Formula  Space group  Case  Functional  IP of the freestanding monolayer [eV]  ΔE_vac across an isolated layer [eV]  Calculated band gap increase from bulk to freestanding monolayer [eV]  net magnetic moment per unit area of a freestanding monolayer [μB per nm²]  E_exfol [meV/Å²]
KInSn4S10  C2/m  orbitals: In K S Sn  r2SCAN+rVV10  7.09  0.00  0.09  0  16.3
BiSbSe3  P2_1/m  -  r2SCAN+rVV10  5.97  0.00  0.52  0  16.1